DFT results

We ran DFT-HSE06 on Al6NiCo5 (100) (P2/m) (6.0-Å-thick slab) and found that its E_vac − E_F is 4.81 eV.

We ran DFT-HSE06 on neutral interstitial Cl (Cl_i) in LaSeCl (Pnma) (supercell size: 24 atoms) and found that its computed largest spacing between adjacent energy levels near the Fermi level is 2.171 eV and its computed energy separation between the highest filled and lowest empty states is 0.000 eV.

When ZnNi2ScY (100) (Imm2) (10.3-Å-thick slab) is calculated with DFT (LDA), the computed E_gap is 0.00 eV.

We ran r2SCAN+SOC on HgAg2SiSe3Te (010) (Cm) (4.2-Å-thick slab) (remark: doubtful: it includes the strain energy of another functional's geometry) and found that its surface energy γ is 0.29 J m-2.

When Cd3MgS3Se (010) (Cm) (4.1-Å-thick slab) is calculated with DFT-r2SCAN, the surface energy γ is 0.41 J m-2.

We ran PBEsol+SOC on Se substituting for N in CuCNS (P63mc) (1 in 8) and found that its total spin moment per cell is 0.999 Bohr magnetons, its maximum atom-resolved spin moment is 0.279 Bohr magnetons and its maximum absolute m_orb over all atomic sites is 0.016 Bohr magnetons.

When a neutral Te vacancy in Ca3NTe (Pm-3m) (40-atom cell, from the pure elements) is calculated with AM05 (remark: doubtful: it includes the strain energy of another functional's geometry), the energy of formation is 3.90 eV.

When a neutral Al interstitial in AgAl6 (R-3m) (28-atom cell, Ag-rich) is calculated with r2SCAN+D3(BJ), the energy of formation is 4.28 eV.

When Sn7Nb10 (P-31m) is calculated with r2SCAN+rVV10, the DOS near E_F (about ±0.4 eV) is 0.597 states/eV per atom.

We ran WC on Zn2Au2La (I4/mmm) and found that its DOS near E_F (about ±0.2 eV) is 0.587 states/eV per atom.

We ran optB88-vdW on IrFe5 (101) (P4/mmm) (10.7-Å-thick slab) and found that its E_vac − E_F is 3.93 eV.

We ran MGGAC on a two-dimensional (2D) nanosheet of Ge2SeTe (R3m) (2-layer slab) (remark: doubtful) and found that its E_vac − E_F is 3.48 eV.

We ran HISS on CdMgSTe (P3m1) and found that its computed largest spacing between adjacent energy levels near the Fermi level is 1.591 eV and its computed energy separation between the highest filled and lowest empty states is 1.591 eV.

We ran mBEEF on Ni4Rh2WNb (Cmmm) and found that its DOS near E_F (about ±0.4 eV) is 0.897 states/eV per atom.

We ran DFT-r2SCAN on substitutional Na on the Au site (Na_Au) in A15 AuTi3 (on 1 of 8 sublattice sites) and found that its DOS near E_F (about ±0.4 eV) is 1.051 states/eV per atom.

We ran DFT-r2SCAN on substitutional B on the O site (B_O) in anti-CdI2-type Ti2O (on 1 of 9 sublattice sites) and found that its lattice parameter along the a axis is 2.981 Å, its c is 4.805 Å, its ⟨d⟩ from the doped site to its 6 NNs is 2.140 Å and its volume change per atom is 1.795 %.

When IrBa3C3N3 (0001) (P6_3/m) (5.7-Å-thick slab) is calculated with DFT-r2SCAN, the surface energy γ is 0.56 J m-2.

When V2AlN (P63/mmc) is calculated with DFT-HSE06 (remark: doubtful: it includes the strain energy of another functional's geometry), the E_f is -0.85 eV per atom.

When a neutral Mn vacancy (V_Mn) (13-fold site) in Mn6BGe2 (P-62m) (supercell size: 27 atoms) is calculated with DFT-r2SCAN, the DOS near E_F (about ±0.4 eV) is 0.522 states/eV per atom, the spin polarisation of the electronic states near the Fermi level is -41.28 %, the total spin moment per cell is 53.62 Bohr magnetons and the maximum atom-resolved spin moment is 3.488 Bohr magnetons.

When substitutional Zn on the Co site (Zn_Co) (site 1 of 7) in Pd4Co7Fe (P3m1) (dopant: Zn, 14.3%) is calculated with PBEsol+DMFT, the largest persistent d-electron local moment in the paramagnet is 1.762 Bohr magnetons and the max. instantaneous d moment is 2.404 Bohr magnetons.

When Al4Co2Ir (0001) (R-3m) (12.9-Å-thick slab) is calculated with DFT-HSE06, the computed E_gap is 0.00 eV.

We ran DFT-r2SCAN on AuV2 (C2/m) and found that its minimum distance between any two atoms is 2.472 Å.

When substitutional Bi on the Se site (Bi_Se) (site 1 of 3) in Cu3SbSe4 (Pmn2_1) (on 1 of 16 sublattice sites) is calculated with AM05, the DOS near E_F (about ±0.4 eV) is 0.443 states/eV per atom.

We ran DFT-r2SCAN on the (11-20) surface of Cd3ZnSTe3 (R3m) (11.0 Å film) and found that its conduction band minimum below the vacuum level is 3.90 eV.